Simulation summary

r²SCAN run on ZnTeO3 in P21/c, monoclinic finished: effective mass of electrons = 0.71 m0
r2SCAN+U run on FeF2 in C2/m, monoclinic finished: effective mass of electrons = 0.54 m0
r2SCAN+rVV10 run on Li2IBr·2H2O in Pmm2, orthorhombic finished: effective mass of electrons = 0.39 m0
r²SCAN run on Li3CaReN3 in R-3, rhombohedral finished: effective mass of electrons = 1.00 m0
r2SCAN+rVV10 run on CdAtBr in P21/m, monoclinic finished: effective mass of electrons = 0.22 m0
r2SCAN+rVV10 run on CsBiGeTe3 in P21/m, monoclinic finished: effective mass of electrons = 0.31 m0
r2SCAN+U+rVV10 run on TaVBr6 in P-31m, trigonal finished: effective mass of electrons = 4.20 m0
r2SCAN+rVV10 run on Sc2SnSe4 in Fd-3m, cubic finished: effective mass of electrons = 0.74 m0
r2SCAN+rVV10 run on C12H14N2NiO4 in C2/c finished: effective mass of electrons = 14.00 m0
r2SCAN+rVV10 run on Cs2ZnHfS4 in Fddd, orthorhombic finished: effective mass of electrons = 1.20 m0
r2SCAN+rVV10 run on CsAlSe2 in C2/c, monoclinic finished: effective mass of electrons = 0.29 m0
r²SCAN run on Dy2Ti2O5Se2 in I4/mmm, tetragonal finished: effective mass of electrons = 0.92 m0